Calculated properties

transition state of the gas-phase silylation ScCp3 + SiH4 → Sc(SiH3)Cp2 + CpH, on the S = 0 spin surface / ωB97X-D3(BJ) / distance between the Sc and C atoms of the bond being broken: 2.59 Å / Mayer bond order of the breaking Sc–C bond: 0.75 / distance between the H and Si atoms of the bond being broken: 1.80 Å / Mayer bond order of the breaking H–Si bond: 0.35 / forming Sc–Si bond length: 2.81 Å / Sc–Si Mayer bond order (forming bond): 0.52
amorphous InGaZnO_x (In/Ga/Zn molar ratio 1/3/6), Zn atom (bonded to 4 O at 1.92 to 2.17 Å), sample 3, generated by quenching, no defect introduced / HSE06 on r2SCAN geometries (remark: such values missed their lab check; a learned potential made the glass) / nuclear quadrupole coupling constant C_Q of ⁶⁷Zn: 30.4 MHz
amorphous SiN:H containing 20 at.% hydrogen (modeled as Si44N62H26), one NH3 molecule / PBE0-D3(BJ) on r2SCAN+rVV10 geometries (remark: not checked against measurements; the glass is a bond-switching model; for the intact gas, which may also react with the glass; in some cells a lower path may be missing) / overall permeation barrier along the optimal minimum-energy path (MEP) through the glass, referenced to the isolated gas species (5-cell median): 1.57 eV
second intermediate species in Si–N bond rupture through attack of HF2⁻ on SiF3-NHSiH3 (a molecular model of silicon nitride) in aqueous medium, no further explicit waters, etchant at 1 mol/L, associative path; at this point: adduct / B3LYP-D4/C-PCM / Si–N distance to the leaving group: 1.984 Å